First-principles data

reaction TaH(Cp)* → TaH* + (Cp)* on Si-terminated TaSi2(10-12) by harmonic transition-state theory on optB88-vdW//rev-vdW-DF2 (remark: the same calculation in rev-vdW-DF2 missed its lab check on barriers) → log10 of the forward rate coefficient in s⁻¹ at 200 °C -16.3, log10 of the forward rate coefficient in s⁻¹ at 300 °C -11.2, log10 of the forward rate coefficient in s⁻¹ at 400 °C -7.6
zinc-blende-type AlN alloyed with Zn and Ta at cation fractions of 8.33% and 4.17%, respectively, 0 GPa, Al$_{42}$Zn$_4$Ta$_2$N$_{48}$ quasirandom supercell, single configuration by r2SCAN+rVV10 → average effective coordination number of Al 3.9, average bond length of Al 1.890 Å, average effective coordination number of Ta 4.0, average bond length of Ta 1.938 Å, average effective coordination number of Zn 3.9, average bond length of Zn 2.020 Å
SiCl$_3$N(C(CH$_3$)(NCH(CH$_3$)$_2$))(CH(CH$_3$)$_2$)(ads) on CoSi(100) with Co/Si surface termination by rev-vdW-DF2 (remark: this method missed its lab check; a lower, chelated state may have been missed) → adsorbate binding energy (negative = attractive) -0.86 eV, formation energy with respect to gaseous CH$_4$, NH$_3$, SiH$_4$, HCl and H$_2$ 2.86 eV
isolated neutral C–Fe diatomic system, lowest state found, referenced to the free atoms by scalar-relativistic LDA (remark: not checked against measurements) → interaction energy at a separation of 0.35 Å 892.4 eV, interaction energy at a separation of 0.4 Å 637.3 eV, interaction energy at a separation of 0.45 Å 462.7 eV, interaction energy at a separation of 0.5 Å 335.7 eV, interaction energy at a separation of 0.6 Å 174.9 eV, interaction energy at a separation of 0.7 Å 90.02 eV